Computed values

DFT-r2SCAN gives Dy3ThV4O12 (No. 11) (remark: 4f moments left out; the magnetic order is undecided) a magnetic moment per atom of 0.2 μB/atom.

DFT-r2SCAN gives the Zn6SnO8(100) surface (No. 225) a surface energy σ of 0.7 J m-2.